Calculated properties

CuPtCrO6 (C2/c, #15) was studied in r²SCAN+U, where its 2p-projected electron count per O site in the occupied bands equals 4.8 and its barycentre of the filled part of the O 2p band referenced to the Fermi energy equals -3.80 eV.
Rb3K2IrO6 (C2/m, #12) was studied in DFT (r2SCAN), where its calculated bandgap equals 0.00 eV.